r2SCAN predicts that tetragonal Re$_{4}$Al$_{3}$ in I4/mmm, #139 has a volume of 14.1 Å³/atom.

r²SCAN0, of the electrons alone, at long wavelengths predicts that orthorhombic Lu$_{2}$ZrO$_{5}$ in Cmc2$_{1}$, #36 has a birefringence Δn of 0.043 and an index of refraction of 1.833.

HSE06 predicts that tetragonal Au$_{2}$InAlTe$_{4}$ in I$\bar{4}$, #82 has a theoretical minimum direct band gap of 0.57 eV.

r²SCAN+rVV10 predicts that monoclinic Bi$_{4}$As$_{3}$Se in Pm, #6 has a magnetization M of 0.00 Bohr magnetons per atom.

r2SCAN gives cubic Au$_{4}$Ga$_{3}$ in I$\bar{4}$3d, #220 a volume of 17.8 Å³/atom.

r2SCAN predicts that hexagonal TaBeAl in P6$_{3}$/mmc, #194 has a magnetization M of 0.00 Bohr magnetons per atom.

r2SCAN predicts that Sn3GeO8 in Immm has a ρ$_{calc}$ of 6.75 g/cm³, a formation energy ΔE$_{cp}$ relative to the most competing phases of 34 meV/atom and an atomisation energy per atom of 4.81 eV/atom.

HSE06+D3 predicts that tetragonal Na$_{2}$MgSi in P4/nmm, #129 has a magnetization M of 0.00 Bohr magnetons per atom.

r2SCAN predicts that tetragonal VGe$_{2}$ in I4/mmm, #139 has a bulk modulus of 145 GPa.

HSE06 gives KF in P63/mmc a theoretical band gap E$_{g}$ of 7.85 eV. In experiments on KF (rock salt, Fm-3m), the band gap is 10.8 eV (mostly low-temperature values).

r2SCAN predicts that the (10$\bar{1}$1) surface plane of trigonal MgSi$_{10}$C$_{10}$ in P3m1, #156 (remark: may be polar) has a surface energy per unit area of 3.38 J m-2.

HSE06 gives orthorhombic In$_{4}$TeSe$_{2}$ in Pnnm, #58 a theoretical band gap E$_{g}$ of 0.29 eV.